Simulation summary

When monoclinic ordered AgTe0.5S0.5 (space group P21, monoclinic) is calculated with DFT (r2SCAN), the hole effective mass along the c axis is 0.54 m_e, the hole mass along the b-axis is 0.72 m_e and the hole effective mass along a* is 0.85 m_e.

When rhombohedral Y2MgHfO6 (space group R3, rhombohedral) is calculated with DFT (r2SCAN), the m* of holes parallel to the (001) plane is 8.4 m_e and the hole effective mass along the c axis is 4.9 m_e.

We ran DFT (r2SCAN) on Sr2MgZrS5 (space group Cmc21) and found that its hole effective mass along the c axis is 0.50 m_e, its hole effective mass along the a axis is 1.6 m_e and its hole mass along the b-axis is 1.9 m_e.

When monoclinic AcTiTaO6 (space group C2, monoclinic) is calculated with DFT (r2SCAN), the m*_h (3° off [10−1]) is 2.5 m_e, the m_h at 22° to the (001) plane normal is 4.0 m_e and the hole mass along the b-axis is 4.5 m_e.